Calculated properties

formula & symmetry & system & method & remark & result & experiment \\
\hline
NaAgGa$_2$S$_4$ & I$\bar{4}$ & - & HSE & - & calculated smallest direct gap 2.927 eV & - \\
In2O3 & C2/m & - & evGW0@r2SCAN & - & calculated smallest direct gap 2.458 eV & In2O3 (Ia-3): band gap = 2.6 eV \\
In$_4$Al$_3$Sb$_4$As$_3$ & R3m & with the lattice vectors of Ga$_4$Al$_3$Sb$_4$As$_3$ & HISS+SOC & - & calculated smallest direct gap 0.303 eV & - \\
tetragonal perovskite BaPbO$_3$ & - & (100)-plane biaxial strain: -2% & optPBE-vdW & doubtful: the gap is so narrow that the bands may be crossed or inverted & calculated smallest direct gap 0.102 eV & - \\
ordered MgS$_{0.4}$Se$_{0.6}$ & Imm2 & - & TPSSh & - & calculated smallest direct gap 3.614 eV & - \\
AgPbIrH$_6$ & P3m1 & - & HSE & - & calculated smallest direct gap 3.293 eV & - \\
NaCl & - & (110)-plane biaxial strain: +0.8% & QSGW & - & calculated smallest direct gap 9.320 eV & unstrained NaCl (Fm-3m): band gap = 8.97 eV \\
GaAlBP3 & P3m1 & at 16 GPa & GGA-PBEsol & - & calculated smallest direct gap 1.403 eV & - \\
In$_2$Al$_2$NP$_3$ & Pmm2 & -3% uniaxial deformation along [010] & HISS & - & calculated smallest direct gap 1.239 eV; energy relative to the unstrained cell 8.820 meV/atom; uniaxial stress, positive in tension -4.865 GPa & - \\
BaBiSbO$_6$ & P312 & with the lattice vectors of BaBiAsO$_6$ & MS-PBEl & - & calculated smallest direct gap 2.564 eV & - \\
SrLiSb & P$\bar{6}$m2 & with the lattice vectors of SrLiBi & HSE & - & calculated smallest direct gap 1.468 eV & - \\
rock-salt CsF & Fm-3m & +0.8% uniaxial strain along [001] & HSE06@PBE & - & calculated smallest direct gap 7.714 eV & - \\